crystal, space group, case, theory, remark, ¹⁸³W anisotropic HFCC (A∥ − A_iso)/2 [MHz]
monoclinic HfO2, "P21/c, #14", "Sc dopant on a Hf site complexed with a W dopant on a Hf site (Sc_Hf–W_Hf), charge 0, spin 1/2, about C1 symmetry, nucleus: W with 7 O at 1.90 to 2.22 Å, part of the defect and with the most spin", DD-PBE0 on HSE06 geometries, "transition-metal guests' couplings missed their lab check; the orbital term is left out, and may be large; the isotropic part lacks core polarization", 34.8
diamond-cubic Ge, -, "substitutional W impurity (W_Ge), at the measured lattice, charge -1, spin 1/2, about D2d symmetry, nucleus: W with 4 Ge at 2.44 to 2.45 Å, part of the defect and with the most spin", DD-PBE0 on HSE06 geometries, "transition-metal guests' couplings missed their lab check; the orbital term is left out, and may be large; the isotropic part lacks core polarization", 18.1